formula & symmetry & case & functional & remark & result \\
\hline
HfO$_2$ & Pca2$_1$, No. 29 & interstitial Li ($\mathrm{Li_{i}}$), in the lowest form on its migration path & HSE06 hybrid DFT & not checked against measurements & Ω$_{rel}$ for q = +1 with E$_F$ at the valence-band maximum 4.9 Å3; relaxation volume in charge state +1 with the Fermi level at the conduction band minimum 6.3 Å3 \\
ZrSi$_2$ & Cmcm, No. 63 & Cu atom occupying a Si lattice site ($\mathrm{Cu_{Si}}$), the 4c Si site whose nearest neighbor is Si at 2.39 Å & r2SCAN meta-GGA & - & Ω$_{rel}$ (supercell size: 216 sites) 0.0 Å3; d$_{min}$(defect–Si) 2.27 Å; Q$_{Bader}$(Cu), defect atom -0.83 e \\
B2 NiAl & - & Zn atom occupying a Ni lattice site ($\mathrm{Zn_{Ni}}$) & r2SCAN meta-GGA & not checked against measurements & relaxation volume 4.7 Å3; formation energy sensitivity to equibiaxial tensile strain in the (001) plane, ∂E$_{form}$/∂ε -38 meV/%; formation energy change per unit tensile strain under [100] uniaxial stress -11 meV/% \\
C & Fd$\bar{3}$m, No. 227 & substitutional Ga ($\mathrm{Ga_{C}}$), in its lowest form at each charge & r2SCAN meta-GGA & - & defect relaxation volume for q = 0 10.9 Å3; formation energy sensitivity to equibiaxial tensile strain in the (001) plane for the defect with charge 0, ∂E$_{form}$/∂ε -546 meV/%; strain sensitivity of the defect formation energy under [110] uniaxial tensile stress, signed minimum over orientations (q = 0) -299 meV/%; strain derivative of the defect formation energy for uniaxial stress along [110] (tensile strain positive), charge state 0, maximum over defect orientations -239 meV/% \\
rock-salt ZrN & Fm$\bar{3}$m, No. 225 & Mn atom occupying a Zr lattice site ($\mathrm{Mn_{Zr}}$) & r2SCAN meta-GGA & not checked against measurements & relaxation volume -1.9 Å3; local moment of the impurity atom 4.2 Bohr magnetons; ΔM$_{tot}$ (defective minus pristine cell) 4.4 Bohr magnetons; formation energy sensitivity to equibiaxial tensile strain in the (001) plane, ∂E$_{form}$/∂ε 49 meV/%; formation energy change per unit tensile strain under [100] uniaxial stress 20 meV/% \\
LuSi & Cmcm, No. 63 & interstitial Cl ($\mathrm{Cl_{i}}$) & r2SCAN meta-GGA & - & Ω$_{rel}$ (supercell size: 192 sites) 22.9 Å3; d$_{min}$(defect–Lu) 2.46 Å; Q$_{Bader}$(Cl), defect atom -0.99 e \\
zinc-blende Si$_{0.5}$Ge$_{0.5}$ & - & Ga atom occupying a Si lattice site ($\mathrm{Ga_{Si}}$), an ordered alloy, in its lowest form at each charge & HSE06 hybrid DFT & not checked against measurements & Ω$_{rel}$ for q = -1 with E$_F$ at the valence-band maximum 3.6 Å3; relaxation volume in charge state -1 with the Fermi level at the conduction band minimum 6.4 Å3; strain derivative of the defect formation energy, dE_f/dε, for biaxial tension in the (001) plane, q = -1, E$_F$ at the VBM -25 meV/%; dE_f/dε (uniaxial stress ∥ [110], tensile ε > 0, q = -1, E$_F$ = E$_{VBM}$) -12 meV/% \\
fcc Cu & - & substitutional Mo ($\mathrm{Mo_{Cu}}$) & DFT (PBEsol) & this method missed its lab check & relaxation volume 5.4 Å3; formation energy sensitivity to equibiaxial tensile strain in the (111) plane, ∂E$_{form}$/∂ε -72 meV/%; formation energy change per unit tensile strain under [100] uniaxial stress -10 meV/% \\